Compound, System, Functional, Remark, Ea from the adsorbed state [eV], Transition-state energy referenced to the reactants at infinite separation [eV]
bare (110) face of molybdenum, "reaction ZnEt2 → ZnC2H5* + C2H5* (ZnEt2 = diethylzinc), in-plane cell area 1.12 nm²", optB88-vdW//r2SCAN+rVV10, "r2SCAN+rVV10 missed its lab check on barriers; from a constrained structure, not a true saddle", 1.86, 0.18